stannite Cu2HgSiTe4 (space group I-42m), Pd substituting for Si, 1 in 4 | r2SCAN | theoretical HOMO-LUMO gap: 0.000 eV
Ga4VO8 (space group C2/m), Si substituting for Ga (4-fold site), 1 in 8 | r2SCAN50 | theoretical HOMO-LUMO gap: 5.674 eV | total magnetic moment per cell: 3 Bohr magnetons | maximum local spin moment: 1.645 Bohr magnetons
Na2AgTlF6 (space group R3, #146), point defect Sn_Tl, sublattice concentration 1/4 | HSE06 | theoretical HOMO-LUMO gap: 0.000 eV
beta-InSe (space group P63/mmc), Au substituting for In, 1 in 16 | PBEsol | theoretical HOMO-LUMO gap: 0.000 eV